First-principles data

vanadium phosphide (VP) (space group Cmcm)
functional: TM
formation energy from the elements: -0.74 eV/atom
observed: VP (P63/mmc): formation enthalpy = -255.2 kJ/mol (298 K)

SrAg2PbS4 (space group I-42m)
functional: DFT-LDA
formation energy from the elements: -0.81 eV/atom

YHfGa6 (space group P4/mmm)
functional: HSE
formation energy from the elements: -0.50 eV/atom

NaAuF2 (space group P21/m)
functional: GGA-PBEsol
formation energy from the elements: -1.53 eV/atom

NiPSe (space group Pmn21)
functional: MACE-MPA-0 (machine-learned potential)
formation energy from the elements: -0.30 eV/atom

Na2LiAgBe4Sb4 (space group C2/m)
functional: r²SCAN
remark: doubtful: this method may have relaxed the cell to another structure than the given one
formation energy from the elements: -0.15 eV/atom

TiSnSe2Te2 (space group C2/m)
functional: HSE
remark: doubtful: it includes the strain energy of another functional's geometry
formation energy from the elements: -0.58 eV/atom

AgCu2SbTe4 (space group I-42m)
functional: SCAN+rVV10
remark: doubtful: it includes the strain energy of another functional's geometry
formation energy from the elements: -0.02 eV/atom

LiPdGa2 (space group Fm-3m)
functional: RPA@r2SCAN
formation energy from the elements: -0.54 eV/atom

Cs4Na2AsP (space group P-6m2)
functional: PET-OMat-S+D3(BJ) (machine-learned potential)
formation energy from the elements: -0.31 eV/atom

MnRuAl (space group P4/nmm)
functional: HSE
formation energy from the elements: 0.28 eV/atom

ZrTaV2Ge2 (space group P4mm)
functional: HSE
formation energy from the elements: -0.68 eV/atom

Y2AgSi (space group Amm2)
functional: r²SCAN
formation energy from the elements: -0.60 eV/atom

K2NaTa3O9 (space group P-3m1)
functional: MACE-MPA-0 (machine-learned potential)
formation energy from the elements: -2.81 eV/atom

Li2CdZnSb2 (space group R3m)
functional: DFT-LDA
formation energy from the elements: -0.29 eV/atom

SrMgAu2Si2 (space group P-3m1)
functional: HSE
formation energy from the elements: -0.46 eV/atom